Simulation summary

compound & case & theory & remark & result \\
\hline
reaction of SiCl$_2$(OCH$_3$)$_2$ with CH$_3$OH to form SiCl(OCH$_3$)$_3$ and HCl in the gas phase & - & ωB97X-D3(BJ) & - & reaction entropy at 298 K and 1 bar -17.7 J/(mol K); zero-point contribution to the reaction enthalpy -8.7 kJ/mol \\
gas-phase reaction Cu(Me-amd) + H2O → Cu(OH) + HMe-amd & Me-amd: N,N'-dimethylacetamidinato & PBE0-D3(BJ) & not checked against measurements & reaction entropy at 298 K and 1 bar 19 J/(mol K) \\
gas-phase reaction Hf(CH3)2Cp2 + SiH3NHSiH3 → Hf(N(SiH3)2)(CH3)Cp2 + CH4 & second reactant: a molecular model of an imide bridge; surface modeled: silicon nitride & ωB97X-D3(BJ) & - & reaction entropy at 298 K and 1 bar -49.9 J/(mol K) \\
the gas-phase ligand exchange InH2F + SiH4 → InH3 + SiH3F & - & ωB97X-D3(BJ) & - & reaction entropy at 298 K and 1 bar -2.1 J/(mol K); zero-point contribution to the reaction enthalpy -1.4 kJ/mol \\